Within r2SCAN+U, Li2NiO3 [C2/m] is found to have a bulk modulus of 134 GPa.
YCoBN [P4/nmm] was studied in r²SCAN, where its shear modulus equals 119 GPa and its Young's modulus equals 300 GPa.
In3Ga5O12 [Ia-3d] was studied in HSE06+D3, where its calculated band gap equals 3.57 eV.
Ba4PdO6 [R-3c] was studied in r²SCAN, where its volume equals 17.4 Å³/atom.
PmAg3Te3 [R-3] was studied in r²SCAN (remark: 4f moments left out), where its net magnetic moment equals 0.00 μB/atom.
MnFe4In [P-1] was studied in r²SCAN, where its density equals 7.90 g/cm³, its energy above competing phases equals 100 meV/atom, its cohesive energy equals 3.96 eV/atom and its states at Fermi level equals 0.49 per eV per atom.
Within DD-r2SCANH with spin-orbit coupling, In2(CN2)3 [R-3c] is found to have a calculated band gap of 4.50 eV.
The (11-26) surface of BaGdO2 [R-3m] was studied in r²SCAN, where its surface energy equals 0.56 J/m2.